First-principles data

rutile TiO2 with 1 Pb for Ti and 1 O vacancy in 16 formula units, lowest arrangement found, stress-free, space group Cm, the ideal rutile cell's axes a ≤ b | PBEsol on r2SCAN+rVV10 geometries (remark: not checked against measurements; the rutile cell is partly reconstructed; the rutile cell can't hold a distortion that may lower it) | average Born effective charge of O along the a axis: -2.93 e | average Born effective charge of O along the b axis: -2.93 e | mean Born effective charge Z*cc of O: -3.55 e
polar Pca2₁ Hf0.5Zr0.5O2 containing Gd on 6.25% of cation sites together with compensating O-site vacancies on 1.56% of O sites, one Hf15Zr15Gd2O63 quasi-random supercell as a single-domain (111) film, equibiaxial strain of -3%, Voigt axes set with 1 on the long axis and 3 on the polarization vector counted from the fluorite structure | r²SCAN (remark: not checked against measurements) | piezoelectric stress constant e33: -2.04 C m⁻² | piezoelectric stress constant e31: -0.78 C m⁻² | piezoelectric stress constant e32: -1.89 C m⁻² | piezoelectric stress constant e15: -0.13 C m⁻² | piezoelectric stress constant e24: 0.87 C m⁻²
methylated amorphous SiO2 (a model of SiOCH), with 2.8 Si-CH3 and 1.4 OH per nm², MoO2Br2 adsorbed, 1.45 nm² cell, gas at 10 Pa | transition-state theory on HSE06-D3(BJ)//r2SCAN+rVV10 (remark: not checked against measurements; one patch of a glass that a learned potential made; the slab may have a lower form) | log10 of the equilibrium site occupancy (fraction of sites) by the intact molecule at 250 °C, neglecting reactions: -5.3
gas-phase reaction e + SiHFBrI → SiFBrI + H⁺ + 2e | PBE0-D3(BJ)//ωB97X-D3(BJ) (remark: not checked against measurements) | thermodynamic energy threshold E_thr at 0 K: 17.23 eV
*AlH2I → *AlH2 + *I on the Al/Ir-terminated IrAl(110) facet | harmonic transition-state theory on rev-vdW-DF2 (remark: this method missed its lab check on barriers; a bond is so stretched that an adsorbate may be little more than its pieces; the barrier may be far too high, as the path may not begin at the reactant's lowest pose; the saddle is mainly another motion than the bond's breaking) | log₁₀ of the forward rate constant kf (s⁻¹) at 200 °C: 5.2 | log₁₀ of the forward rate constant kf (s⁻¹) at 300 °C: 6.4 | log₁₀ of the forward rate constant kf (s⁻¹) at 400 °C: 7.3 | log10 kb (s⁻¹ per site, unit coverages) at 300 °C: 6.2
the gas-phase reaction Si(OiPr)4 + H2S → Si(OiPr)3(SH) + iPrOH | PBE0-D3(BJ) (remark: not checked against measurements) | ΔH(298 K) of reaction: 50.7 kJ/mol | ΔS(298 K, 1 bar) for the reaction: 46 J/(mol K)
bare Ir(111), surface Ir atom (bonded to 9 Ir, and to C of the adsorbate; 0.1 Å above the adsorbate-free surface's top heavy atom; one of 2 alike) beside intact adsorbed CF2, coverage 0.98 per nm² | r2SCAN on r2SCAN+rVV10 geometries | net Bader charge of the iridium atom in the ground state: 0.04 e | q_Bader(Ir) with the core hole (hole charge included): -0.12 e
gas-phase dissociative electron attachment e⁻ + GaMeI2 → GaI2 + CH3⁻ | ωB97M-V//ωB97X-D3(BJ) (remark: not checked against measurements) | thermodynamic energy threshold E_thr at 0 K: 2.92 eV
the gas-phase protolysis RhCp(CO)2 + CH3OH → Rh(CH3O)(CO)2 + CpH | transition-state theory with Eckart tunneling on r2SCAN-D4//ωB97X-D3(BJ) (remark: the same calculation in ωB97M-V missed its lab check on rates) | log₁₀ of the rate coefficient in cm³ molecule⁻¹ s⁻¹ at 100 °C in the high-pressure limit: -30.9 | log₁₀ of the rate coefficient in cm³ molecule⁻¹ s⁻¹ at 200 °C in the high-pressure limit: -26.1 | log₁₀ of the rate coefficient in cm³ molecule⁻¹ s⁻¹ at 300 °C in the high-pressure limit: -23.0 | log₁₀ of the rate coefficient in cm³ molecule⁻¹ s⁻¹ at 400 °C in the high-pressure limit: -21.1
monoclinic (P21/c) ZrO2 with Ce on 6.25% of the cation sites, clamped to the polar phase's (001) plane at -3% biaxial strain, in its own lowest orientation, one quasi-random Zr30Ce2O64 cell | LDA (remark: not checked against measurements; the monoclinic phase is strongly distorted) | direction-averaged clamped-strain static permittivity: 20.2 | clamped out-of-plane static dielectric constant with the long axis normal to the film and the 2-fold axis in-plane: 18.5 | mean high-frequency relative permittivity: 5.45 | minimum principal static dielectric constant (clamped, constant strain): 18.4 | middle eigenvalue of the static dielectric tensor at fixed strain: 19.0 | largest principal static relative permittivity ε^S: 23.2
pair of neutral Cd and Te atoms in vacuum, lowest-energy state found, zero impact parameter, as a function of c.m. collision energy | scalar-relativistic Hartree-Fock (remark: not checked against measurements) | r_min at 1 eV: 2.290 Å | r_min at 3 eV: 2.083 Å | r_min at 10 eV: 1.801 Å | r_min at 30 eV: 1.530 Å | r_min at 100 eV: 1.242 Å | r_min at 300 eV: 0.996 Å
3C-SiC, oxygen dopant on a carbon site paired with the silicon vacancy, 3C polytype, charge 0, spin 1, about C3v symmetry, nucleus: Si with 4 C at 1.83 to 1.91 Å, 1.83 Å from the atom with the most spin, mean of 6 alike | DD-PBE0 on HSE06 geometries | net unpaired spin inside the atomic Voronoi polyhedron: 0.011 electrons
a-Al2O3 (7.2 OH/nm²), MoO2Cl2 adsorbed on a full inhibitor layer of CF3COOH (bound by CF3COOH + OH* → C2O2F3* + H2O; 3.6 per nm²), surface cell area 1.11 nm², p = 10 Pa | transition-state theory on HSE06-D3(BJ)//r2SCAN+rVV10 (remark: not checked against measurements; one patch of a glass that a learned potential made; the slab has a lower form; with estimated vibrations) | log10 of the equilibrium site occupancy (fraction of sites) by the intact molecule at 400 °C, neglecting reactions: -8.4
the gas-phase reaction BH2N(C(CH3)(NCH3))(CH3) → CH3NC(CH3)NCH2 + BH3 | RPBE//PBE0-D3(BJ) (remark: not checked against measurements) | enthalpy change for the reaction at 298 K: 242.4 kJ/mol
CdTe (F-43m), slip by 1/2[1-10] on (111), in the shuffle set, with 10×10²⁰ free holes per cm³ | r²SCAN | length of the slip vector, b: 4.637 Å
O vacancy at the 180° domain wall on (100) in polar orthorhombic (Pca2₁) ZrO2, with the tetragonal pattern reversed and the polar layers in register, charge +2, defect at (0.25, 0.75, 0.25) of the non-polar parent's cell, 3-fold O site, one defect per 51 Å² of wall | r2SCAN on r2SCAN+rVV10 geometries (remark: not checked against measurements; uncorrected for its images' field, which can attract the wall) | absolute domain-to-domain energy difference of the defect: 0.000 eV
gaseous RuO4, name: ruthenium tetroxide | ωB97X-D3(BJ) | energy of zero-point vibrations: 0.375 eV | ω_min (harmonic): 357 cm⁻¹ | maximum harmonic wavenumber ν̃_max: 1052 cm⁻¹
nitrided GeO2 on Ge(001), Ge atom (bonded to 4 Ge at 2.46 to 2.57 Å; 2.0 Å into the Ge from the interface) in a stack | PBEsol ΔSCF on HSE06 geometries (remark: atoms' shifts narrowly missed their lab check; one small model of the interface) | ΔBE(Ge 2p) vs. the mean in the Ge interior: -0.03 eV | initial-state (IS) term of the Ge 2p core-level shift (CLS) with the mean line inside the Ge taken as zero: 0.00 eV | total minus initial-state Ge 2p core-level shift (both relative to the mean line inside the Ge): -0.03 eV
amorphous In-Ga-Zn oxide (In:Ga:Zn = 1:1:4), O atom (neighbours Ga at 1.86 Å (which has 4 O), Zn at 1.96 Å (3 O), In at 2.09 Å (5 O); 2.67 Å from the defect) at an O vacancy (charge +1; the missing O was bonded to 1 In and 2 Zn; nearest metals Zn at 1.6 Å, Zn at 1.7 Å, Zn at 2.7 Å, In at 3.0 Å and In at 3.1 Å) | HSE06 on r2SCAN geometries (remark: a learned potential made the glass; it may ionize in a larger cell; this form is never the stable one in HSE06) | s-orbital spin population in the atom's PAW sphere: 0.004 electrons | p component of the local spin magnetization in the PAW sphere: 0.037 electrons
(110) slab in vacuum with 10 cation layers cleaved from bulk rock-salt MgO (space group Fm-3m), 2×2 cell, with 1 × (O replaced by 2 F) on each face per 50 Å² cell | r2SCAN+rVV10 (remark: the same calculation in HSE06 missed its lab check; the k-mesh can miss a band edge) | bulk-referenced ionization potential (average of the two surfaces): 6.78 eV
acid hydrolysis of the Ge–O bond in the GeO2 cluster model Ge(OH)F2-OGe(OH)3 by aqueous H3O⁺, 3 additional explicit water molecules, 1 M etchant, associative mechanism | ωB97M-V/SMD//B3LYP-D4 (remark: this method missed its lab check; probably too high, as the hydronium must stay beside the bond) | TS4 free energy referenced to the infinitely separated reactants (Ge–O bond rupture and H transfer, 25 °C): 46.7 kJ/mol | Gibbs free energy of the product complex relative to the separated reactants at 25 °C: 30.2 kJ/mol
gaseous CrS, name: chromium monosulfide | ωB97M-V//ωB97X-D3(BJ) (remark: not checked against measurements; spin-contaminated) | vertical IP: 7.66 eV | adiabatic ionization energy (AIE): 7.65 eV | EA_v: 1.66 eV | adiabatic electron affinity (AEA): 1.66 eV | negative-ion vertical detachment energy: 1.67 eV
HfO2 (monoclinic, (010) orientation) between TiN(001) electrode layers, model's 36 Ti atoms bonded to six N in the electrode in a stack | PBEsol on r2SCAN geometries (remark: atoms' shifts narrowly missed their lab check; one small model of the interface; the stack has a lower, rebuilt form) | mean initial-state Ti 2p CLS relative to the average BE in the electrode interior: -0.10 eV | lowest titanium 2p core-level binding-energy shift (initial state) from the average over the interior of the electrode: -0.26 eV | maximum Ti 2p initial-state CLS with respect to the average line position in the electrode interior: 0.03 eV
pair of neutral Al and Sc atoms in vacuum, lowest-lying state found, taken as positive with the positive pole at Sc | scalar-relativistic r2SCAN | dipole at 1 Å internuclear separation: 3.15 D | dipole at 1.1 Å internuclear separation: 3.82 D | dipole at 1.2 Å internuclear separation: 4.51 D | dipole at 1.3 Å internuclear separation: 4.93 D | dipole at 1.4 Å internuclear separation: 5.29 D | dipole at 1.5 Å internuclear separation: 5.58 D
F on O's site in amorphous In2O3, at an O site originally bonded to In at 2.09 Å, In at 2.14 Å, In at 2.17 Å, Fermi level at the conduction band minimum, against ½F2 and ½O2 | HSE06 (remark: a learned potential made the glass; not checked against measurements; one site in one model) | formation energy in charge state +1: -1.95 eV
gas-phase dissociation BHMeCl → BHCl + CH3 | r2SCAN-D4//ωB97X-D3(BJ) (remark: not checked against measurements) | bond dissociation energy at 0 K: 4.18 eV
bare TiN(100), reaction HfCp2Me2 → C12H15Hf* + H* (by C-H scission, with the H going to the surface's N; HfCp2Me2 = bis(cyclopentadienyl)dimethylhafnium), 1.16 nm² cell, gas at 10 Pa | transition-state theory on r2SCAN+rVV10 (remark: this method missed its lab check on sticking probabilities; with estimated vibrations) | lg(A/s⁻¹) for the forward reaction of the adsorbed reactant, T = 250 °C: 12.6 | common logarithm of the forward reaction rate coefficient (per second, from the adsorbed state) at 250 °C: 3.9
the gas-phase dissociation Ru(EtCp)Me(CO)⁻ → RuMe(CO) + EtCp⁻ | ωB97M-V//ωB97X-D3(BJ) (remark: not checked against measurements) | dissociation energy D_0: 3.43 eV
transgranular (lattice) diffusion of Ni in fcc Al | PBEsol (remark: the same calculation in r2SCAN missed its lab check) | relative energy of substitutional Ni, referenced to the most stable Ni state there: 0.00 eV | energy of the Ni_Al–v_Al pair above the most favourable Ni configuration there: 0.74 eV | energy of interstitial or interstitialcy Ni above the most favourable Ni configuration there: 0.83 eV
gas-phase dissociation Sn(OtBu)3⁺ → Sn(OtBu)2 + OtBu⁺ (rearranged) | ωB97M-V//ωB97X-D3(BJ) (remark: not checked against measurements) | dissociation energy D_0: 0.43 eV
amorphous InGaZnO4 (cooled at 3 K/ps), O atom (bonded to 2 In, 1 Ga and 1 Zn at 1.85 to 2.26 Å), defect-free, quenched sample 1 | HSE06 on r2SCAN geometries (remark: such values missed their lab check; a learned potential made the glass) | ¹⁷O NMR quadrupolar coupling parameter C_Q: -4.01 MHz
clean (10-10) surface of AlN, C atom (bonded to 3 H and Ga, and to Al of the surface) of intact adsorbed GaMe3, adsorption density 1.08 nm⁻² | HSE06 ΔSCF on r2SCAN+rVV10 geometries (remark: not checked against measurements; partly dissociated, with a bond stretched by over 18%; at best metastable, as a reacted form is lower) | ΔBE(C 1s) vs. C bonded to 3 H and Ga in GaMe3(g): -0.97 eV